When an ordered monolayer of the carboxylic acid C3H6O2 (R-COOH → RCOO* + H*, R = ethyl, H* on a surface anion) on bare GaN(10-10) (4.06 molecules per nm², 2 per cell) is calculated with r²SCAN+rVV10 on rev-vdW-DF2 geometries (remark: not checked against measurements), the grafting energy per molecule from the vapour onto the ungrafted surface (favourable when negative) is -3.49 eV.
When the Zr–H complex (Zr_Al–Hᵢ) in sapphire (Al₂O₃) (charge -2, spin 1, about C3 symmetry, nucleus: Zr with 1 H at 1.78 Å and 6 O at 2.15 to 2.26 Å, part of the defect and with the most spin) is calculated with DD-PBE0 on HSE06 geometries (remark: hardly checked against measurements for such a metal; the orbital term is left out, and may be large; the isotropic part lacks core polarization), the axial hyperfine parameter b of ⁹¹Zr (defined by A∥ = a + 2b) is 7.61 MHz.
We ran PBEsol ΔSCF on HSE06 geometries on a Hf atom (bonded to 5 O at 2.00 to 2.07 Å; 2.7 Å from the defect's centre; 2.1 Å into the amorphous HfO2 from the SiO2/HfO2 interface nearest the channel's lower face) at interstitial H (charge +1; 2.4 Å into the amorphous HfO2 from the SiO2/HfO2 interface nearest the channel's lower face) in a stack of HfO₂/SiO₂ (IL)/Si(110) (remark: atoms' shifts narrowly missed their lab check; one small model of the interface; a final state kept from drawing electrons into an empty level; the frozen core made Hf's shifts 21% too large in test molecules) and found that its Hf 4f core-level shift with respect to the mean binding energy in the interior of a-HfO₂ without the defect is 0.31 eV, its Hf 4f core-level shift in the initial-state approximation, relative to the average for atoms inside the amorphous HfO₂ in the absence of the defect is 0.20 eV and its core-hole screening part of the hafnium 4f XPS peak shift from the mean position inside the defect-free amorphous HfO₂ layer is 0.11 eV.
We ran PBEsol at r²SCAN's lattice on the W–H complex (W_Hf–Hᵢ) in baddeleyite-type HfO₂ (charge 0, C1 symmetry, local vibrational mode: the highest of 3, mainly a stretch of W-H) and found that its harmonic frequency is 2043 1/cm.
We ran DFT (r2SCAN) on interstitial N (Nᵢ) diffusion in tetragonal WSi₂ in No. 139 (at the highest-energy saddle point for 3D diffusion, N coordinated by 3 Si) and found that its d_min(N-Si) is 1.67 Å, its d(N–nearest ideal Si site) is 1.07 Å and its nitrogen hopping distance is 1.81 Å.
When the third intermediate in the aqueous cleavage of the Si-N bond of SiF₃-N(CH₃)SiH₃ (a cluster model of SiCN) by F⁻ (3 further explicit waters, etchant at 1 mol/L, associative path; at this point: adduct) is calculated with B3LYP-D4/C-PCM, the length of the Si–N bond to the leaving group is 2.027 Å, the internuclear separation R(Si–O) of the new bond is 1.742 Å and the angle subtended at the central atom by the added group and the leaving group is 89 degrees.
When the recoil ejection of MoCl from the surface of molybdenum (100) (clean starting surface, added chlorine coverage 5.1 nm⁻²) (single trajectory, E_recoil = 8.187 eV, whole-group kick of MoCl (shared ligands counted) outward along the surface normal, 9 Mo-Mo + 1 Cl-Mo anchoring bonds, Mo depth 2.12 Å below the highest atom, 0.79 nm² cell at 0 K) is calculated with r²SCAN molecular dynamics, the change in potential energy ΔU at t = 15.91 fs is 1.32 eV, the change in potential energy ΔU at t = 33.62 fs is 2.99 eV, the change in potential energy ΔU at t = 53.78 fs is 4.19 eV, the change in potential energy ΔU at t = 76.45 fs is 5.07 eV, the change in potential energy ΔU at t = 105.03 fs is 5.84 eV and the change in potential energy ΔU at t = 135.85 fs is 6.25 eV.
When a Ga atom (bonded to 4 O; 3.17 Å from the defect) at an O vacancy with two H 2.2 and 4.7 Å away (charge +2; as one H on metal and a hydroxyl; the missing O was bonded to 2 In, 1 Ga and 1 Zn; the metals nearest to the vacant site are Zn at 2.0 Å, Ga at 2.1 Å, In at 2.5 Å, In at 2.9 Å and Ga at 3.2 Å) in amorphous In-Ga-Zn oxide (In:Ga:Zn = 1:2:1) is calculated with LAK on r²SCAN geometries (remark: such values missed their lab check; a learned potential made the glass), the ⁷¹Ga quadrupole coupling constant (C_Q) is -21.3 MHz.
We ran DFT (r2SCAN) on yttrium-doped HfO₂ in the polar Pca2_1 phase, Y on 6.25% of cation sites with compensating V_O on 1.56% of O sites (0% biaxially strained (001) film, disorder represented by a single Hf₃₀Y₂O₆₃ SQS, concerted polarization flip along the tetragonal pathway) (remark: not checked against measurements; the tetragonal structure is no minimum here, so the path may pass by others) and found that its polarization reversal barrier is 71.0 meV per formula unit, its relative energy of the reversed state (initial state = 0, dopants not redistributed) is 17.6 meV per formula unit and its spontaneous polarization Ps (half the switched charge along c) is 47.4 μC/cm².
When the band of the bend of OH bonded to Si (the highest in wavenumber of 3 such; one mode per cell) at the reacting site after the step O-H* + O-MoOCl3* → (O)2MoOCl2* + HCl (earlier: MoOCl4 binds at O-H and loses Cl as HCl) on amorphous SiO₂ surface with 4.1 OH groups per nm² (cell covering 1.5 square nanometres) is calculated with DFT (PBEsol) (remark: not checked against measurements; one small patch, and a learned potential made the glass; another conformer than in r2SCAN+rVV10; the product may have lower forms; rough, from few k-points), the in-plane infrared intensity Ix + Iy per cell is 180 km/mol.
We ran harmonic transition-state theory on optB88-vdW//rev-vdW-DF2 on the reaction H2* + Cl* → HCl* + H* on Si-terminated Mo3Si(110) precovered with 8.9 Cl per nm² (1.35 nm² of surface per periodic cell) (remark: the same calculation in rev-vdW-DF2 missed its lab check on clean surfaces' barriers; the layer rearranges into a higher form than its reference, and a lower one may exist; the barrier may be too low, as DFT didn't follow the whole path) and found that its log10 of the forward rate constant in s⁻¹ at 200 °C, per site at unit coverages is -0.5, its log10 of the forward rate constant in s⁻¹ at 300 °C, per site at unit coverages is 1.2, its log10 of the forward rate constant in s⁻¹ at 400 °C, per site at unit coverages is 2.4 and its log₁₀(k_−1/s⁻¹), reverse step, per site with θ = 1 for each reacting adsorbate, T = 300 °C is -1.3.
When Al on La's site next to N on O's site in hexagonal La2O3 in P-3m1 (charge -1, at a 4-fold site of O, C1 but nearly Cs symmetry, local vibrational mode: the 3rd highest of 4) is calculated with DFT (r2SCAN) (remark: its lab check passed, but had no case like this), the harmonic frequency is 629 1/cm and the harmonic LVM frequency with one ¹⁶O located 1.82 Å from the defect Al replaced by ¹⁸O is 612 1/cm.
We ran PBE0-D4//rev-vdW-DF2 on W(C₅H4ᵗBu)2H₂ in the solid state (molecular solid, P1̄, 2 f.u. per primitive cell, assumed isostructural with the molybdenum analogue) (remark: the same calculation in rev-vdW-DF2 missed its lab check on differences between like compounds) and found that its ΔH_subl at T = 298 K is 100.7 kJ/mol.
We ran DFT (r2SCAN) on a suspended (100)-oriented film, 1.22 nm in thickness, of cubic PtAl in No. 198 (film of 10 atomic layers, two mixed Al/Pt surfaces cut 0.92 Å above the underlying Al/Pt layer, top surface covered with an ordered chlorine adlayer of 4.2 atoms nm⁻²) and found that its electronic density of states D(EF) per atom of the conducting material is 0.223 states/(eV atom).
When the Ta–Y complex (TaHf–YZr) in ordered Hf₀.₅Zr₀.₅O₂ in No. 7 (polar orthorhombic phase, Hf and Zr in alternate (001) planes, charge +1, spin 1/2, about C1 symmetry, nucleus: O with 2 Hf at 2.11 to 2.16 Å, 1 Y at 2.38 Å and 1 O at 2.39 Å, with the most spin) is calculated with hybrid DFT (HSE06) (remark: a lower, rearranged state exists), the smallest-magnitude principal value of the ¹⁷O hyperfine tensor is 52.6 MHz, the ¹⁷O HFC principal value Aii (second largest in magnitude) is 54.0 MHz, the ¹⁷O A-tensor eigenvalue of largest magnitude is -258 MHz and the A_iso^core(¹⁷O) is 88.8 MHz.
When vacancy-assisted Li migration in orthorhombic ZrSi₂ in No. 63 (replacing Si, paired with a vacancy on the Si sublattice, axis lengths c < a < b) is calculated with DFT (r2SCAN), the QTAIM charge of Li in the ground-state configuration is 0.83 e, the magnetic moment of Li in the lowest-energy state is 0 μB, the ΔV_rel (ground state) is -3.1 Å³, the d_min(Li-Si) in the lowest-energy configuration is 2.60 Å and the d_min(Li-Zr) in the lowest-energy configuration is 2.90 Å.